Compound, Symmetry, System, Method, Remark, Engineering shear strain at the peak stress [%]
hafnia, Pca21, "polar orthorhombic phase (b < c < a), resolved shear on (110) in [001], other stresses zero", PBEsol, not checked against measurements; the functionals may not fail in the same way, 9.6
VN, Fm-3m, "in shear on (111) along [11-2], other stresses relaxed", RPBE, "not checked against measurements; in r2SCAN the structure is unstable, or nearly so, even before it's strained; another distortion may set in much earlier; earlier instabilities weren't tested", 49
Ru2Al3, I4/mmm, "Os2Al3 prototype, fully relaxed shear in the (110)[1-10] slip system", RPBE, not checked against measurements, 17.5
cadmium telluride, F-43m, "under (111)[-1-12] shear, all other stress components relaxed", PBEsol, not checked against measurements; in r2SCAN an instability sets in before the peak, 38.5